Computed values

Formula, Space group, System, Theory, Heat-carrier mean free path (median) [nm], Median group velocity of heat-carrying phonons [km s⁻¹], Median phonon lifetime (heat-carrying modes) [ps]
rhombohedral GeNb₂O₆, "R3m, no. 160", at 300 K, DFT (r2SCAN), 21, 2.8, 4.8